Calculated properties

r2SCAN gives Sc on Hf's site next to Si on Hf's site in monoclinic HfO2 [P21/c] (charge -1, atom: O with 1 Si at 1.63 Å, 1 Hf at 2.04 Å and 1 Sc at 2.17 Å, 1.6 Å from the defect) an O Bader charge q (ground state) of -1.48 e and a Bader charge difference Δq of O (defective minus pristine crystal) of -0.19 e.